DFT results

compound	symmetry	system	theory	DOS near EF (about ±0.4 eV) [states/eV per atom]
Ru2Al3	I4/mmm	Ga_Al (next to 9 Al and 5 Ru), 16.7% Ga doping	GGA-PBE	0.362